First-principles data

| compound | system | theory | remark | result |
|---|---|---|---|---|
| In-Zn-O in the amorphous phase (In:Zn at. ratio 1:3) | O atom (bonded to 2 In and 2 Zn at 2.01 to 2.32 Å), melt-quench model no. 1, without defects | r2SCAN with semicore states | such values missed their lab check; a learned potential made the glass | ¹⁷O quadrupolar coupling constant C_Q 3.30 MHz |
| In-Ga-O in the amorphous phase (In:Ga at. ratio 3:1) | O atom (bonded to 3 In; 3.74 Å from the defect) at interstitial H (charge -1; as a hydroxyl; nearest metals Ga at 2.5 Å, Ga at 2.5 Å, In at 2.5 Å, In at 2.6 Å and In at 2.7 Å) | r²SCAN | such values missed their lab check; a learned potential made the glass; metals trap two of the electrons, and in HSE06 such forms are almost never as stable as charge +1 | ¹⁷O quadrupolar coupling constant C_Q -3.37 MHz; asymmetry parameter η of the electric field gradient tensor 0.89 |
| low-density amorphous InGaZnO₄ (5.24 g/cm³) | O atom (bonded to 1 In, 1 Ga and 1 Zn; 2.74 Å from the defect) at interstitial H (charge +1; as a hydroxyl; nearest metals Zn at 2.4 Å, In at 2.5 Å, In at 2.7 Å, In at 2.7 Å and Zn at 3.6 Å) | HSE06 on r2SCAN geometries | such values missed their lab check; a learned potential made the glass | ¹⁷O quadrupolar coupling constant C_Q 5.74 MHz |
| amorphous oxide with a metal composition of In:Ga:Zn = 2:1:1 | O atom (bonded to 2 In and 1 Ga; 3.40 Å from the defect) at an O vacancy holding one H (charge +1; as H on metal; the missing O was bonded to 2 In and 1 Ga; nearest metals In at 2.1 Å, In at 2.1 Å, Ga at 2.8 Å, Zn at 3.7 Å and Ga at 3.9 Å) | r²SCAN | such values missed their lab check; a learned potential made the glass; includes a lasting rearrangement of the glass | ¹⁷O quadrupolar coupling constant C_Q 4.80 MHz; asymmetry parameter η of the electric field gradient tensor 0.19 |